1. CsF<sub>13</sub>Zr<sub>3</sub> (P-3m1, No. 164): r2SCAN+rVV10 net magnetic moment μ 0.00 μ_B/atom
2. Ag<sub>3</sub>GeO<sub>5</sub>Sc (R-3m, No. 166): r2SCAN meta-GGA net magnetic moment μ 0.00 μ_B/atom
3. Bi2SnO4 (P1): r2SCAN+rVV10 net magnetic moment μ 0.00 μ_B/atom
4. Cl<sub>12</sub>CsGa<sub>3</sub>Te<sub>8</sub> (P1, No. 1): r2SCAN+rVV10 modulus of elasticity in shear 5 GPa, tensile modulus 12 GPa
5. Ba4Mo2ReO12 (R-3m): r2SCAN+U heat of formation -2.60 eV per atom
6. O<sub>3</sub>SrTc (C2/m, No. 12): r2SCAN meta-GGA net magnetic moment μ 0.00 μ_B/atom
7. Ni2BeSi (P21), (021) surface, no spin: r2SCAN meta-GGA surface energy 2.21 J/m2
8. AlLiN<sub>4</sub>W<sub>2</sub> (Pnnm, No. 58): r2SCAN meta-GGA net magnetic moment μ 0.00 μ_B/atom
9. Fe2CuGe (P4/mmm): r2SCAN meta-GGA ρ 8.36 g cm⁻³, energy relative to competing phases 21 meV atom⁻¹, cohesion energy 4.31 eV per atom, total density of states (TDOS) at E<sub>F</sub> 0.39 per eV per atom
10. Cu<sub>2</sub>O<sub>3</sub>Sr (Cmmm, No. 65): r2SCAN+U net magnetization per magnetic atom after relaxation of the spin directions 0.00 μ_B
11. Cr<sub>3</sub>Tb<sub>3</sub>Te<sub>4</sub> (Pm, No. 6): r2SCAN meta-GGA (remark: 4f moments left out) net magnetic moment μ 0.00 μ_B/atom
12. Ca5VP4 (C2/m): r2SCAN meta-GGA ρ 2.51 g cm⁻³, energy relative to competing phases 59 meV atom⁻¹, cohesion energy 4.07 eV per atom, total density of states (TDOS) at E<sub>F</sub> 0.15 per eV per atom